Calculations on the reaction CH3CH2OH* → CH3CHOH* + H* on Mo(110) precovered with 5.3 I per nm² (1.12 nm² cell) with optB88-vdW//rev-vdW-DF2 (remark: not checked against measurements; the layer rearranges into a higher form than its reference, and a lower one may exist) yield a reaction energy with each species adsorbed separately of 0.46 eV.
Calculations on an O atom (bonded to 1 In and 3 Zn; 3.55 Å from the defect) at two interstitial H from a split H2 (charge 0; as one H on metal and a hydroxyl; the metals nearest to either H are Zn at 1.6 Å, In at 2.7 Å, In at 2.8 Å, Zn at 2.8 Å and In at 3.1 Å) in amorphous phase of In-Ga-Zn-O with 2:1:2 cation stoichiometry with HSE06 on r2SCAN geometries (remark: such values missed their lab check; a learned potential made the glass) yield a ¹⁷O NMR quadrupolar coupling parameter C_Q of 3.21 MHz.
With r2SCAN + T-matrix and Boltzmann transport, we obtain for a substitutional Pb impurity at the Ga site in wurtzite gallium nitride (charge -1, no free-carrier scattering, averaged over directions) (remark: this method missed its lab check on dopants that give free carriers; the defect's scattering is probably a little low; rough, as it's largely extrapolated to long waves) a lattice thermal conductivity (LTC) with 1 × 10^21 defects/cm^3 at T = 300 K of 22.1 W/(m K).
Calculations on an F atom (bonded to Hf of the surface) of reacted SF4 (split into F3S (with no bond to the surface) and F (on Hf)) on fluorinated m-HfO₂(1̄11) slab with 18.3 F atoms per nm² of surface (coverage 0.76 per nm²) with HSE06 ΔSCF on r2SCAN+rVV10 geometries (remark: not checked against measurements; the surface is metastable, as it has a lower form; other products may be lower) yield a F 1s binding energy shift with respect to the mean F bonded to S in the free SF₄ molecule (4 atoms) of -2.46 eV.